First-principles data

When a TiB₂(0001)/hexagonal CdS(0001)B stack, fit 4 is calculated with r2SCAN+rVV10, the shortest interatomic distance across the interface is 2.39 Å and the dipole potential step across the interface is -0.434 eV.

When a ZrN(100)/cubic C(100) stack is calculated with r2SCAN+rVV10, the shortest interatomic distance across the interface is 2.17 Å and the dipole potential step across the interface is -4.05 eV.

We ran r2SCAN+rVV10 on a BaAu₂P₄(001)/La₂O₂Se(0001) stack and found that its shortest interatomic distance across the interface is 1.66 Å.

We ran r2SCAN+rVV10 on a SrRuO₃(101)/c-BN(100) stack and found that its shortest interatomic distance across the interface is 1.36 Å and its dipole potential step across the interface is -0.00840 eV.

We ran r2SCAN+rVV10 on a NbAs₂(001)/SnS(100) stack and found that its shortest interatomic distance across the interface is 2.51 Å and its dipole potential step across the interface is 0.572 eV.

We ran r2SCAN+rVV10 on a CaCl₂(010)/trigonal SiO₂(10-10) stack, fit 4 and found that its shortest interatomic distance across the interface is 2.05 Å.

When a PrMg₂(110)/AgInS₂(101) stack is calculated with r2SCAN+rVV10, the shortest interatomic distance across the interface is 2.44 Å and the dipole potential step across the interface is -1.74 eV.

When a Ta₄AlC₃(0001)/Ca₂Ga₂O₅(110) stack is calculated with r2SCAN+rVV10, the shortest interatomic distance across the interface is 2.09 Å and the dipole potential step across the interface is 1.94 eV.